DFT results

* 4H-NbSe2 in P-6m2: PBEsol N(E) within ~0.4 eV of EF 0.745 states/eV per atom
* Si6C5Ge in Pm: rMS-RPBEl N(E) within ~0.4 eV of EF 0.077 states/eV per atom
* Mo4MnB2Si in Fmmm: HSEsol (remark: not the ground state) N(E) within ~0.4 eV of EF 0.392 states/eV per atom, degree of spin polarisation around EF 23.19 %, maximum site-projected spin moment 3.287 μB
* Nb5Ir7 in Pmm2, neutral Va_{Nb} (site 3 of 3), periodic cell with 24 atoms: r2SCAN N(E) within ~0.4 eV of EF 0.803 states/eV per atom
* SrFe2P4 in I4/mmm, neutral P_{Fe}, periodic cell with 28 atoms: N12 N(E) within ~0.4 eV of EF 0.505 states/eV per atom
* Rh2CoAl4 in P4/mmm: PBEsol+SOC N(E) within ~0.4 eV of EF 0.468 states/eV per atom
* La8PtAs3Te4 in R-3m, Br_{Te} (site 1 of 2), 1 out of 8: r2SCAN N(E) within ~0.4 eV of EF 0.628 states/eV per atom
* NaPd3Ge2 in Imma: r2SCAN N(E) within ~0.4 eV of EF 0.240 states/eV per atom
* MnFe4Pt4Ni in P4mm, Ru_{Fe} (site 2 of 4), doped with 25% ruthenium: HSE06 (remark: not the ground state) N(E) within ~0.4 eV of EF 0.378 states/eV per atom, degree of spin polarisation around EF -35.94 %, total magnetization of the cell 19.16 μB, maximum site-projected spin moment 4.229 μB
* antiperovskite La3AlN: PBEsol N(E) within ~0.4 eV of EF 0.599 states/eV per atom
* Cs2AgPbCl6 in I4/m, Br_{Cl} (site 1 of 2), 1 out of 18: r2SCAN N(E) within ~0.4 eV of EF 0.148 states/eV per atom
* Sc3RhNi2SiGe2 in Amm2: AM05 N(E) within ~0.4 eV of EF 0.532 states/eV per atom
* Ba2CaRuFe2O9 in P-3m1: r2SCAN N(E) within ~0.4 eV of EF 0.174 states/eV per atom, degree of spin polarisation around EF 17.64 %, maximum site-projected spin moment 3.604 μB
* GaAl3N2As2 in P3m1: MVS N(E) within ~0.4 eV of EF 0.077 states/eV per atom
* GdNi2Pd2In in Imm2: PBEsol+SOC N(E) within ~0.4 eV of EF 0.693 states/eV per atom, maximum site-projected spin moment 6.743 μB, maximum magnitude of the site-projected orbital moment 0.042 μB
* LaZrNi8B2 in P6/mmm: PBEsol N(E) within ~0.4 eV of EF 0.598 states/eV per atom
* ZrTi6Ge4 in C2/m, Si_{Ge} (10-fold site), 1 out of 12: r2SCAN+D3(BJ)-ATM N(E) within ~0.4 eV of EF 0.896 states/eV per atom
* CuSn2S4 in I41/amd, Cd substituting for Cu, 1 in 4: r2SCAN N(E) within ~0.4 eV of EF 0.406 states/eV per atom
* Sc6RuTe2 in P31m, Mo_{Sc} (11-fold site), 1 out of 18: r2SCAN N(E) within ~0.4 eV of EF 0.767 states/eV per atom
* Rh4CuZnGa2 in P4/mmm, Ag_{Cu}, 1 out of 4: HSE06 N(E) within ~0.4 eV of EF 0.362 states/eV per atom
* Ta3Nb2Mo2P7 in P3m1: PBEsol N(E) within ~0.4 eV of EF 0.330 states/eV per atom
* L12 NbRu3, La_{Nb}, 1 out of 8: r2SCAN+SOC N(E) within ~0.4 eV of EF 1.091 states/eV per atom
* Hf2Cr3Si in P63/mmc, Y_{Hf}, doped with 8.33% yttrium: r2SCAN+SOC N(E) within ~0.4 eV of EF 0.896 states/eV per atom
* NbSi3C4 in Pm, N_{C} (site 1 of 8), 1 out of 16: PBEsol N(E) within ~0.4 eV of EF 0.246 states/eV per atom